1. monoclinic YScTa2O8 (P2): DFT-PBEsol (remark: doubtful) hole eff. mass (directional harmonic avg.) 2.694 mₑ
2. tetragonal Ca3LaGe8 (P-4m2): PBE+D3 (remark: doubtful: it includes the strain energy of another functional's geometry) E_f -0.48 eV atom⁻¹
3. La3InSi (Pm-3m): PET-OMat-S (machine-learned potential) E_f -0.26 eV atom⁻¹
4. monoclinic SrSc2ZrO6 (P2_1/c): MACE-MPA-0 (machine-learned potential) cell volume per atom 15.2 Å³/atom